Computed values

3C-SiC (space group F-43m), (V_C + H_i) complex, 3C, Q = 0 e, C2v geometry | HSE06 at r²SCAN's lattice | mean separation of the defect's hydrogen atom from 2 neighbouring silicon atoms: 1.641 Å